First-principles data

Crystal & System & Method & Remark & Effective Hubbard U in charge state +2 [eV] \\
\hline
amorphous InGaZnO (atomic ratio In:Ga:Zn:O = 14.3:14.3:14.3:57.1) & Ni interstitial, site-averaged & HSE06 & this method failed its lab check; a learned potential made the glass & 2.03 \\